First-principles data

| formula | space group | system | method | remark | log10 of the defect's own diffusion coefficient in cm²/s at 300 °C (across (100)) |
|---|---|---|---|---|---|
| AuAl | P21/m | Au on Al's site paired with one Al vacancy, cell with β = 92° | r2SCAN + transition-state theory with r2SCAN vibrations | this method missed its lab check on diffusion in compounds; a lower path may exist | -9.5 |